Relaxed structures from a DFT study of MoI4 adsorbed on Si-terminated Mo3Si(110) precovered with 5.9 I per nm²

They can include metastable forms and reference structures, such as a clean host or a free molecule. Learned potentials proposed many of the starting structures, and made any amorphous part.

A slab (I12Mo49Si24, net moment 2 μB), relaxed in rev-vdW-DF2 with the first 32 atoms held:
85
Lattice="11.9807 0 0 -3.9936 11.2955 0 0 0 27.5" pbc="T T F"
Si 5.99 0 6
Si 9.984 1.412 6
Si 1.997 2.824 6
Si 5.99 4.236 6
Si -1.997 5.648 6
Si 1.997 7.06 6
Si 5.99 8.472 6
Si -1.997 9.884 6
Mo 0.499 0.706 6.865
Mo 3.494 0.706 6.865
Mo -0.499 3.53 6.865
Mo 8.486 3.53 6.865
Mo 4.493 6.354 6.865
Mo 7.488 6.354 6.865
Mo 0.499 9.178 6.865
Mo 3.494 9.178 6.865
Mo 7.987 0.706 7.729
Mo 5.99 2.118 7.729
Mo 3.994 3.53 7.729
Mo 1.997 4.942 7.729
Mo 0 6.354 7.729
Mo -1.997 7.766 7.729
Mo 7.987 9.178 7.729
Mo 5.99 10.589 7.729
Mo 1.498 2.118 8.594
Mo 10.483 2.118 8.594
Mo 6.489 4.942 8.594
Mo 9.485 4.942 8.594
Mo 2.496 7.766 8.594
Mo 5.491 7.766 8.594
Mo -1.498 10.589 8.594
Mo 1.498 10.589 8.594
Si 11.974 0 9.439
Si 3.991 1.417 9.438
Si 7.982 2.823 9.44
Si -0.002 4.242 9.439
Si 3.987 5.648 9.44
Si 7.985 7.066 9.44
Si -0.006 8.471 9.439
Si 3.993 9.889 9.44
Mo 9.419 0.626 10.327
Mo 6.543 0.794 10.323
Mo 5.426 3.453 10.322
Mo 2.549 3.62 10.326
Mo 1.432 6.276 10.323
Mo -1.446 6.442 10.323
Mo -2.562 9.098 10.325
Mo 6.542 9.266 10.324
Mo 1.995 0.701 11.121
Mo 0 2.119 11.122
Mo 9.983 3.53 11.125
Mo 7.989 4.944 11.125
Mo 5.991 6.352 11.126
Mo 3.996 7.766 11.126
Mo 1.998 9.176 11.125
Mo 0.002 10.589 11.123
Mo 4.39 1.946 12.115
Mo 7.609 2.274 12.127
Mo 0.39 4.774 12.127
Mo 3.623 5.103 12.13
Mo 8.382 7.598 12.131
Mo -0.372 7.922 12.127
Mo 4.384 10.417 12.131
Mo 7.613 10.743 12.126
Si 5.998 0.06 12.697
Si 9.929 1.392 12.696
Si 1.995 2.88 12.69
Si 5.938 4.208 12.697
Si -1.988 5.708 12.697
Si 1.944 7.032 12.697
Si 6.001 8.532 12.697
Si -2.049 9.855 12.699
I 11.211 0.476 14.832
I 3.307 1.978 14.803
I 7.222 3.259 14.848
I -0.671 4.791 14.846
I 3.234 6.08 14.847
I -0.729 8.913 14.835
I 3.324 10.44 14.848
I 7.322 7.624 14.851
I -3.084 10.078 18.011
I 4.728 0.514 18.205
I 1.259 2.948 18.168
Mo 2.279 0.727 19.009
I 2.197 0.635 21.584

A slab (I12Mo49Si24, net moment 2 μB), relaxed in rev-vdW-DF2 with the first 32 atoms held:
85
Lattice="11.9807 0 0 -3.9936 11.2955 0 0 0 27.5" pbc="T T F"
Si 5.99 0 6
Si 9.984 1.412 6
Si 1.997 2.824 6
Si 5.99 4.236 6
Si -1.997 5.648 6
Si 1.997 7.06 6
Si 5.99 8.472 6
Si -1.997 9.884 6
Mo 0.499 0.706 6.865
Mo 3.494 0.706 6.865
Mo -0.499 3.53 6.865
Mo 8.486 3.53 6.865
Mo 4.493 6.354 6.865
Mo 7.488 6.354 6.865
Mo 0.499 9.178 6.865
Mo 3.494 9.178 6.865
Mo 7.987 0.706 7.729
Mo 5.99 2.118 7.729
Mo 3.994 3.53 7.729
Mo 1.997 4.942 7.729
Mo 0 6.354 7.729
Mo -1.997 7.766 7.729
Mo 7.987 9.178 7.729
Mo 5.99 10.589 7.729
Mo 1.498 2.118 8.594
Mo 10.483 2.118 8.594
Mo 6.489 4.942 8.594
Mo 9.485 4.942 8.594
Mo 2.496 7.766 8.594
Mo 5.491 7.766 8.594
Mo -1.498 10.589 8.594
Mo 1.498 10.589 8.594
Si 11.974 0 9.44
Si 3.992 1.419 9.439
Si 7.981 2.824 9.44
Si -0.001 4.241 9.44
Si 3.988 5.647 9.44
Si 7.985 7.066 9.439
Si -0.005 8.472 9.438
Si 3.992 9.89 9.44
Mo 9.418 0.629 10.324
Mo 6.542 0.796 10.324
Mo 5.425 3.451 10.325
Mo 2.549 3.618 10.324
Mo 1.434 6.273 10.323
Mo -1.446 6.439 10.322
Mo -2.563 9.098 10.325
Mo 6.541 9.267 10.325
Mo 1.997 0.706 11.123
Mo 0.001 2.119 11.125
Mo 9.984 3.528 11.125
Mo 7.989 4.942 11.125
Mo 5.99 6.351 11.124
Mo 3.995 7.766 11.124
Mo 1.998 9.177 11.123
Mo 0.004 10.593 11.121
Mo 4.386 1.947 12.13
Mo 7.612 2.275 12.13
Mo 0.394 4.772 12.127
Mo 3.62 5.099 12.13
Mo 8.379 7.593 12.126
Mo -0.371 7.918 12.114
Mo 4.385 10.422 12.129
Mo 7.612 10.751 12.127
Si 5.999 0.06 12.698
Si 9.93 1.386 12.698
Si 2.005 2.883 12.698
Si 5.938 4.209 12.697
Si -1.987 5.705 12.698
Si 1.945 7.033 12.697
Si 5.993 8.53 12.696
Si -2.051 9.865 12.689
I 11.226 0.442 14.846
I 3.32 1.966 14.845
I 7.236 3.277 14.847
I -0.649 4.811 14.843
I 3.242 6.089 14.846
I 7.304 7.644 14.838
I -0.761 8.926 14.802
I 3.315 10.44 14.847
I 9.294 6.45 18.081
I -2.245 10.652 18.146
I 1.193 8.128 18.173
Mo -1.254 8.408 18.965
I -1.294 8.373 21.542

A slab (I12Mo49Si24, net moment 2 μB), relaxed in rev-vdW-DF2 with the first 32 atoms held:
85
Lattice="11.9807 0 0 -3.9936 11.2955 0 0 0 27.5" pbc="T T F"
Si 5.99 0 6
Si 9.984 1.412 6
Si 1.997 2.824 6
Si 5.99 4.236 6
Si -1.997 5.648 6
Si 1.997 7.06 6
Si 5.99 8.472 6
Si -1.997 9.884 6
Mo 0.499 0.706 6.865
Mo 3.494 0.706 6.865
Mo -0.499 3.53 6.865
Mo 8.486 3.53 6.865
Mo 4.493 6.354 6.865
Mo 7.488 6.354 6.865
Mo 0.499 9.178 6.865
Mo 3.494 9.178 6.865
Mo 7.987 0.706 7.729
Mo 5.99 2.118 7.729
Mo 3.994 3.53 7.729
Mo 1.997 4.942 7.729
Mo 0 6.354 7.729
Mo -1.997 7.766 7.729
Mo 7.987 9.178 7.729
Mo 5.99 10.589 7.729
Mo 1.498 2.118 8.594
Mo 10.483 2.118 8.594
Mo 6.489 4.942 8.594
Mo 9.485 4.942 8.594
Mo 2.496 7.766 8.594
Mo 5.491 7.766 8.594
Mo -1.498 10.589 8.594
Mo 1.498 10.589 8.594
Si 11.974 0 9.439
Si 3.991 1.417 9.438
Si 7.982 2.823 9.44
Si -0.002 4.242 9.439
Si 3.987 5.648 9.44
Si 7.985 7.066 9.44
Si -0.006 8.471 9.44
Si 3.993 9.889 9.44
Mo 9.419 0.626 10.327
Mo 6.543 0.793 10.322
Mo 5.426 3.453 10.322
Mo 2.549 3.62 10.326
Mo 1.432 6.276 10.323
Mo -1.446 6.442 10.323
Mo -2.562 9.098 10.325
Mo 6.542 9.266 10.323
Mo 1.995 0.701 11.121
Mo 0 2.119 11.122
Mo 9.983 3.529 11.125
Mo 7.989 4.943 11.125
Mo 5.991 6.352 11.126
Mo 3.996 7.766 11.126
Mo 1.998 9.176 11.125
Mo 0.002 10.589 11.123
Mo 4.389 1.945 12.115
Mo 7.609 2.274 12.127
Mo 0.39 4.774 12.127
Mo 3.622 5.103 12.129
Mo 8.382 7.598 12.131
Mo -0.372 7.922 12.127
Mo 4.384 10.417 12.131
Mo 7.613 10.743 12.126
Si 5.998 0.059 12.697
Si 9.928 1.392 12.696
Si 1.996 2.88 12.691
Si 5.938 4.208 12.697
Si -1.988 5.708 12.697
Si 1.944 7.032 12.697
Si 6 8.532 12.697
Si -2.049 9.856 12.699
I 11.211 0.475 14.832
I 3.307 1.978 14.803
I 7.222 3.259 14.848
I -0.671 4.791 14.846
I 3.234 6.08 14.847
I -0.73 8.913 14.835
I 3.323 10.44 14.848
I 7.322 7.624 14.851
I -3.095 10.066 18.011
I 4.717 0.501 18.21
I 1.249 2.936 18.167
Mo 2.267 0.715 19.011
I 2.18 0.625 21.585
